TlNpBr4 (C2/c) by DFT-HSE06 → calculated energy gap 3.0 eV
K2Ni2NpSe4 (C2/m) by DFT-HSE06 → calculated energy gap 0.0 eV
La2MnN3 (P1) by DFT-r2SCAN → calculated energy gap 0.0 eV
VTe5 (Cmcm) by DFT-HSE06 → calculated energy gap 0.0 eV
RhO(SO4) (C2/c) by DFT-HSE06 → calculated energy gap 0.0 eV
CaPt5As2 (Immm) by DFT-r2SCAN → calculated energy gap 0.0 eV
C10H24AlN3 (P-1) by r2SCAN+rVV10 → calculated energy gap 4.5 eV
LiTlSnF4 (P21/m) by DFT-r2SCAN → calculated energy gap 3.2 eV
C30H28Cu2N6O12 (P-1) by DFT-HSE06 → calculated energy gap 3.4 eV
BaPdSnBi (Cmcm) by r2SCAN+rVV10 → calculated energy gap 0.0 eV
V3CoRu2 (P4/mmm) by DFT-r2SCAN → calculated energy gap 0.0 eV
Bi4In9Ga3S24 (Pm) by DFT-HSE06 → calculated energy gap 2.7 eV
Dy2Ru3Ga9 (Cmcm) by DFT-r2SCAN (remark: 4f levels left out) → calculated energy gap 0.0 eV
Hf4AuSi4 (C2/m) by DFT-r2SCAN → calculated energy gap 0.0 eV
SnSe2 (R-3m) by GW (G0W0@r2SCAN) → calculated energy gap 1.1 eV [measured: SnSe2 (P-3m1): band gap = 1.03 eV]
Ag6(AsF6)F6 (R-3) by DFT-HSE06 → calculated energy gap 0.0 eV